DFT results

crystal & system & theory & remark & result \\
\hline
a-InGaZnO$_{4}$ (cooling rate 270 K/ps) & Zn atom (bonded to 4 O at 1.88 to 2.16 Å), defect-free, melt-quenched sample 6 & r2SCAN & such values missed their lab check; a learned potential made the glass & quadrupole coupling C_Q of ⁶⁷Zn 35.4 MHz; field-gradient asymmetry η 0.64 \\
low-cristobalite SiO$_{2}$ (101) facet terminated by single silanols at 4.9/nm² & surface O atom (bonded to Si, and to Hf of the adsorbate; 0.3 Å below the adsorbate-free surface's top heavy atom) beside the adsorbed product of the step O-H* + HfBr4 → O-HfBr3* + HBr, areal coverage of 0.61 per square nanometer & r2SCAN+rVV10 & the product may have lower forms & bond length O-Si 1.62 Å; bond length O-Hf (to the adsorbate) 1.92 Å \\